Computed values

[DFT-PBE] Hf2GeSiO8 in C2/m: heat of formation = -2.65 eV atom⁻¹